Simulation summary

When the Mg–N complex (Mg_In–N_O) in bixbyite In2O3 (space group Ia-3, cubic) (charge +2, spin 1, on the In site with 6 O at a mean 2.19 Å, about C1 symmetry, nucleus: In with 5 O at 2.09 to 2.19 Å and 1 N at 2.55 Å, 2.55 Å from the atom with the most spin) is calculated with PBEsol on HSE06 geometries (remark: the isotropic part lacks core polarization), the isotropic ¹¹⁵In hyperfine coupling a is 1.56 MHz and the axial ¹¹⁵In hyperfine coupling b (A∥ = a + 2b) is 6.56 MHz. We ran optB88-vdW//rev-vdW-DF2 on SiH3CH3 adsorbed on the Co/Si termination of CoSi2(110) (remark: the same calculation in rev-vdW-DF2 missed its lab check on binding energies; some starts fell apart, so it may be short-lived) and found that its harmonic free energy of adsorption at 10 Pa (200 °C) is 0.66 eV, its harmonic free energy of adsorption at 10 Pa (300 °C) is 0.86 eV and its harmonic free energy of adsorption at 10 Pa (400 °C) is 1.06 eV. We ran r²SCAN on an N vacancy with added 2 H near the interface of Al2O3 on GaN(0001) (0.9 Å into the GaN from interface 2, the N face, (000-1), of GaN against Al2O3) (remark: one site in one model; not checked against measurements) and found that its binding energy (positive if bound) relative to 2 free H atoms (charge +2 before and after) is 4.98 eV, its binding energy (positive if bound) relative to 2 free H atoms (charge +1 before and after) is 3.90 eV, its binding energy (positive if bound) relative to 2 free H atoms (charge 0 before and after) is 4.15 eV, its binding energy (positive if bound) relative to 2 free H atoms (charge -1 before and after) is 4.82 eV, its binding energy (positive if bound) relative to 2 free H atoms (Fermi level at mid-gap of GaN) is 4.85 eV and its binding energy (positive if bound) relative to 2 free H atoms (Fermi level at the CBM of GaN) is 3.90 eV. When the reaction SiH2Cl2* → SiHCl2* + H* on Si-terminated NbSi2(10-12) precovered with 7.8 CH3 per nm² (1.53 nm² cell) is calculated with harmonic transition-state theory on r²SCAN+rVV10//rev-vdW-DF2 (remark: the same calculation in rev-vdW-DF2 missed its lab check on clean surfaces' barriers; the surface itself rearranges; the layer rearranges into a higher form than its reference, and a lower one may exist; may include a further rebuilding of the surface; the barrier may be far too high, as the top wasn't joined to the reactant; any barrier to entering the layer is left out; no saddle, as the path falls straight to the products), the log10 of the reaction probability per collision from the gas (300 °C, if the layer doesn't block it) is -8.8. We ran RPBE//r²SCAN+rVV10 on the ligand transfer O* + MoF6 → O-MoF5* + F*, which hands F to a top Mg atom (originally bonded to 5 O) on (100)-oriented MgO with a clean surface (periodic surface cell, 1.41 nm² in area) (remark: not checked against measurements; a higher saddle may lie on the way; a lower path may exist; the path was followed in a higher electronic state) and found that its activation barrier (from the adsorbed state) is 1.14 eV and its transition-state energy (relative to the separated reactants) is 0.42 eV. We ran harmonic transition-state theory on optB88-vdW//rev-vdW-DF2 on the reaction SiH3Cl* → SiH2Cl* + H* on Si-terminated TaSi2(10-12) precovered with 3.9 N(CH3)2 per nm² (1.53 nm² cell) (remark: the same calculation in rev-vdW-DF2 missed its lab check on clean surfaces' barriers; the saddle has no imaginary mode on a rigid slab; the layer rearranges into a higher form than its reference, and a lower one may exist; any barrier to entering the layer is left out) and found that its log10 of the reaction probability per collision from the gas (300 °C, if the layer doesn't block it) is -3.1. We ran HSE06 ΔSCF on an N atom (bonded to 2 Si at 1.73 to 1.74 Å and 1 Ga at 1.88 Å; 0.0 Å from the defect's centre; 1.1 Å into the amorphous Si3N4 from the interface at the Ga face (0001) of GaN) at an N dangling bond (backed by two Si and one Ga) (charge -1; 1.1 Å into the amorphous Si3N4 from the interface at the Ga face (0001) of GaN) in a stack of GaN capped with Si3N4 on its polar surfaces (remark: atoms' shifts narrowly missed their lab check; one small model of the interface; includes this model's interface dipole) and found that its core-level N 1s binding-energy shift (relative to the mean line inside the GaN without the defect) is -1.51 eV. We ran optB86b-vdW on r²SCAN geometries on a Mn dopant on a N site (Mn_N) in N5 Ta4 (space group I4/m, tetragonal) (most favorable crystallographically distinct site, rich conditions limited only by the pure elements or spontaneous vacancies, no other intermetallics or compounds included) (remark: not checked against measurements) and found that its solution energy (Ta-rich, Mn from bulk Mn) is 0.92 eV and its solution energy (N-rich, Mn from bulk Mn) is 2.97 eV.